HfZr$_{2}$SiO$_{8}$ (C2/m, monoclinic) / GGA-PBEsol / theoretical band gap: 2.56 eV
TiNbCo$_{4}$ (R$\bar{3}$m, rhombohedral) / r²SCAN / volume: 12.1 Å³/atom
SnZnO$_{2}$ (R$\bar{3}$m, rhombohedral) / rev-vdW-DF2 / theoretical smallest direct gap: 0.763 eV
ordered W$_{0.5}$Mo$_{0.5}$O$_{3}$ (I4/mmm, tetragonal), +0.75% (100) biaxial strain / SevenNet-l3i5 (machine-learned potential) / volume: 14.5 Å³/atom
2H-WTe2 (P63/mmc), +1.5% uniaxial strain along [1-100] / GGA-PBEsol / theoretical band gap: 0.78 eV; vs measured: WTe2 (1T'): band gap 0.06 eV (monolayer, film, epitaxial, approximate, spin-orbit gap, STS and ARPES)
TiSn$_{2}$Se$_{6}$, 2D form, uniaxial Δa/a$_{0}$ = -1.5%, with a the shortest lattice vector / GGA-PBEsol / work function: 5.73 eV
CaMnBi$_{2}$ (P4/nmm, tetragonal) / LDA (remark: not the ground state) / net moment: 0.84 μB/atom
LaErPAs (R3m, rhombohedral), uniaxially strained by +1% along [0001] / GGA-PBE (remark: doubtful) / density of states within about 0.2 eV of the Fermi level: 0.878 states/eV per atom / spin polarisation near the Fermi level: -65.89 %